First-principles data

- gas-phase dissociative ionization e⁻ + SiMeI3 → SiMeI2 + I⁺ + 2 e⁻: r²SCAN-D4//ωB97X-D3(BJ) (remark: not checked against measurements) thermochemical threshold energy at 0 K 13.30 eV